Calculated properties

compound, case, method, remark, "kinetic isotope effect for diffusion, DH/DD, at 100 °C", "kinetic isotope effect for diffusion, DH/DD, at 200 °C", "kinetic isotope effect for diffusion, DH/DD, at 300 °C", "kinetic isotope effect for diffusion, DH/DD, at 400 °C"
interstitial H in amorphous Sn-Zn oxide (Sn:Zn = 1:1), 155-atom sample no. 2, r²SCAN + transition-state theory, a learned potential made the glass; not checked against measurements, 1.0, 1.1, 1.1, 1.2